Ni3RuPt2 in No. 12, Cu atom occupying a Ni lattice site (CuNi) (site 1 of 2), 8.33% Cu / DFT-PBEsol / density of states within about 0.4 eV of the Fermi level: 1.487 states/eV per atom / spin polarisation near the Fermi level: -13.11 % / net spin moment of the cell: 5.274 μB / largest spin moment on one atom: 0.481 μB
WGeSi in No. 129, As atom occupying a Si lattice site (AsSi), 1 in 8 / AM05 / density of states within about 0.4 eV of the Fermi level: 0.220 states/eV per atom
Ti3TaNbRu5 in No. 6 / rSCAN / density of states within about 0.4 eV of the Fermi level: 0.836 states/eV per atom
Si4C3Ge in P-43m, neutral Ge vacancy, 64-atom cell / DFT-PBE (remark: doubtful) / density of states within about 0.4 eV of the Fermi level: 0.054 states/eV per atom
NbW2MoS8 in No. 187, neutral S vacancy (VS) (site 2 of 4), 36-atom cell / GFN1-xTB (tight binding) / density of states within about 0.4 eV of the Fermi level: 0.278 states/eV per atom
WPt3 in No. 139, Re atom occupying a W lattice site (ReW), 20% Re / DFT-PBE / density of states within about 0.4 eV of the Fermi level: 0.702 states/eV per atom
RbOs2O6 in No. 141 / DFT-PBEsol (remark: doubtful: the average over energy may be far from the value at the Fermi level itself, and can even change the other way) / density of states within about 0.4 eV of the Fermi level: 0.613 states/eV per atom
MgAl in P2/m / WC / density of states within about 0.4 eV of the Fermi level: 0.433 states/eV per atom
TaSi2 in No. 151 / DFT-PBE / density of states within about 0.4 eV of the Fermi level: 0.306 states/eV per atom
orthorhombic PtSi(010) slab in No. 62, 9.0 Å film / DFT-PBEsol / density of states within about 0.4 eV of the Fermi level: 0.359 states/eV per atom
marcasite FeTe2 / DFT-PBE / density of states within about 0.4 eV of the Fermi level: 0.310 states/eV per atom
TaW3Si3Ge in No. 25 / DFT-PBEsol / density of states within about 0.4 eV of the Fermi level: 0.589 states/eV per atom
Rh3Si2 in No. 164, neutral Rh vacancy (VRh) (11-fold site), under -1% of biaxial strain in the (0001) plane, 30-atom cell / rev-vdW-DF2 / density of states within about 0.4 eV of the Fermi level: 0.280 states/eV per atom
Cu2FeSSe2 in P3m1, neutral Cu vacancy (next to 3 S), 36-atom cell / DFT-PBEsol / density of states within about 0.4 eV of the Fermi level: 0.562 states/eV per atom / spin polarisation near the Fermi level: -12.68 % / net spin moment of the cell: 10.66 μB / largest spin moment on one atom: 2.550 μB
SrPd2As2 in No. 123, In atom occupying a Pd lattice site (InPd), 25% In / revPBE / density of states within about 0.4 eV of the Fermi level: 0.368 states/eV per atom
TaNb2CN2 in No. 71 / RPBE / density of states within about 0.4 eV of the Fermi level: 0.433 states/eV per atom